First-principles data

formula, case, functional, remark, result
a shorted capacitor of tetragonal (P4mm) BaTiO3 (001) between Pt(001) electrodes, "17 cation planes thick, ending in TiO2, fcc Pt strained to fit the film, abrupt single-domain model, with Sn in place of all the outermost cations at its top interface, polarized toward the top interface, planes counted from the interface that the polarization points away from", r2SCAN+rVV10, not checked against measurements, cation ⟨q_Bader⟩ in cation layer 1 2.19 e; cation ⟨q_Bader⟩ in cation layer 2 1.57 e; cation ⟨q_Bader⟩ in cation layer 3 2.28 e; cation ⟨q_Bader⟩ in cation layer 4 1.57 e; cation ⟨q_Bader⟩ in cation layer 5 2.28 e; cation ⟨q_Bader⟩ in cation layer 6 1.57 e
ferroelectric Pca2_1 Hf0.5Zr0.5O2(111) film sandwiched between Ru(0001) electrodes under short-circuit conditions, "6 cation planes thick, ordered alloy, hcp Ru strained to fit the film, abrupt single-domain model, polarization counted from cubic fluorite, with Nb in place of the metal of the electrode's first plane at its top interface, polarized toward the top interface, planes counted from the interface that the polarization points away from", r2SCAN+rVV10, not checked against measurements; the film became distorted at an interface, cation ⟨q_Bader⟩ in cation layer 1 2.56 e; cation ⟨q_Bader⟩ in cation layer 2 2.67 e; cation ⟨q_Bader⟩ in cation layer 3 2.67 e; cation ⟨q_Bader⟩ in cation layer 4 2.67 e; cation ⟨q_Bader⟩ in cation layer 5 2.67 e; cation ⟨q_Bader⟩ in cation layer 6 2.35 e
a shorted capacitor of monoclinic (P21/c) ZrO2 (001) between Ni(001) electrodes, "8 cation planes thick, clamped to the polar phase's lattice, twofold axis a along the polar phase's long axis, fcc Ni strained to fit the film, abrupt single-domain model, planes counted from an interface, mean of both sides", r2SCAN+rVV10, not checked against measurements, cation ⟨q_Bader⟩ in cation layer 1 2.51 e; cation ⟨q_Bader⟩ in cation layer 2 2.67 e; cation ⟨q_Bader⟩ in cation layer 3 2.67 e; cation ⟨q_Bader⟩ in cation layer 4 2.67 e